PBEsol on rescaled r2SCAN geometries gives N trapped at a vacancy of C in Ti2AlC (P63/mmc) (remark: not checked against measurements) a log10 of the vacancies per host atom needed to trap half of the N (100 °C) of -55.4, a log10 of the vacancies per host atom needed to trap half of the N (400 °C) of -31.0 and a log10 of the vacancies per host atom needed to trap half of the N (800 °C) of -19.6.
PBEsol on rescaled r2SCAN geometries gives one N atom captured by the Al monovacancy in trinickel aluminide (Ni₃Al) (Pm3̄m) (remark: not checked against measurements; run without spin, though r2SCAN would give the crystal moments) a log10 of the vacancies per host atom needed to trap half of the N (100 °C) of -9.4, a log10 of the vacancies per host atom needed to trap half of the N (400 °C) of -6.1 and a log10 of the vacancies per host atom needed to trap half of the N (800 °C) of -4.6.
r²SCAN predicts that one N atom captured by the Ru monovacancy in ruthenia (RuO₂) (P4₂/mnm) (remark: not checked against measurements; run without spin, though r2SCAN would give the crystal moments) has a log10 of the vacancies per host atom needed to trap half of the N (100 °C) of -36.5, a log10 of the vacancies per host atom needed to trap half of the N (400 °C) of -20.1 and a log10 of the vacancies per host atom needed to trap half of the N (800 °C) of -12.5.
r2SCAN+rVV10 on rescaled r2SCAN geometries gives vacancy-trapped nitrogen in metallic silver (Ag) (Fm3̄m) (remark: not checked against measurements; a site further from the vacancy may bind it more) a log10 of the vacancies per host atom needed to trap half of the N (100 °C) of -2.4, a log10 of the vacancies per host atom needed to trap half of the N (400 °C) of -1.8 and a log10 of the vacancies per host atom needed to trap half of the N (800 °C) of -1.5.